Computed values

Task: estimate the r2SCAN result for Mg on Si's site in β-Si3N4 (P63/m) (in its lowest form at each charge) (remark: not checked against measurements).
Answer: relaxation volume ΔV_rel of the -2 charge state, Fermi energy at the valence band edge 10.2 Å³, charge-state -2 relaxation volume, Fermi level pinned to the conduction band edge 5.6 Å³, formation energy shift per percent of tensile biaxial (001) strain, q = -2, at EF = EV -214 meV/%, rate of change of the formation energy with uniaxial-stress tensile strain along [100], q = -2, Fermi energy at the valence band edge, lowest value over orientations -99 meV/% and upper limit over orientations of the formation energy vs. tensile strain slope, uniaxial stress along [100], charge -2, Fermi energy at the valence band edge -23 meV/%